Calculated properties

CrZn7Ir [Imm2]
functional: DFT-PBEsol
net magnetic moment μ: 0.29 μB per atom

A15 Cr3Ge, Ga substituting for Ge (GaGe), 1 out of 8
functional: SCAN+rVV10
remark: doubtful: it includes the strain energy of another functional's geometry
energy of substitution: 0.35 eV

HgZn2S3 [P3m1], (11-20) surface, 7.8 Å film
functional: HISS
electron affinity: 3.82 eV

Mo3SiGe5 [C2]
functional: DFT-PBEsol
maximum zone-centre phonon frequency ω_max of the modelled cell: 350.0 cm⁻¹
mixing energy relative to MoSi2 and MoGe2 in the P6222 structure: 13.26 meV/atom